compound & symmetry & system & functional & calculated energy gap [eV] & expt. \\
\hline
CdGeO$_{3}$(001) surface & C2/c & 5.3 Å slab & N12-SX & 3.13 & - \\
chalcopyrite CuBSe$_{2}$(110) surface & - & 9.3 Å slab & hybrid DFT (HSE06) & 2.19 & - \\
AgAl(001) surface & P2$_{1}$/m & 19.9 Å slab & HSEsol & 0.00 & - \\
TiSi(100) surface & Cmmm & 5.4 Å slab & rVV10 & 0.00 & bulk TiSi (Pnma): band gap = 0 eV (metallic, no gap) \\
Rh2Ge & Pnma & (100) surface, 8.1 Å film & HISS & 0.00 & - \\
Hf$_{2}$FeIn(110) surface & P4/mmm & 4.3 Å slab & hybrid DFT (HSE06) & 0.00 & - \\
NbPd$_{2}$ & Immm & - & DFT (r2SCAN) & 0.00 & - \\
Mg2HfTiP3N & C2/m & - & hybrid DFT (HSE06) & 0.00 & - \\
HgZn2O3 & Fdd2 & - & r²SCAN+SOC & 0.00 & - \\
BeCd$_{4}$S$_{5}$ & I$\bar{4}$ & - & GLLB-SC & 2.94 & - \\
TlInCuCl$_{2}$Br$_{2}$ & Cmcm & - & hybrid DFT (HSE06) & 0.00 & - \\
La$_{2}$Co$_{2}$Ge$_{2}$N(010) surface & C2/m & 7.9 Å slab & DFT (r2SCAN) & 0.00 & - \\
Y$_{2}$Pd$_{2}$In & - & film, in (100) orientation,, roughly 8 angstroms thick & PBEsol+DMFT & 0.00 & - \\
ordered MgS$_{0.5}$Te$_{0.5}$(11$\bar{2}$0) surface & R3m & 10.6 Å slab & HISS+SOC & 3.26 & - \\
Ba$_{4}$PI$_{5}$(100) surface & C2/m & 10.1 Å slab & HSE12s & 2.49 & - \\
Ta$_{6}$V$_{7}$(10$\bar{1}$1) surface & R$\bar{3}$m & 4.3 Å slab & hybrid DFT (HSE06) & 0.00 & - \\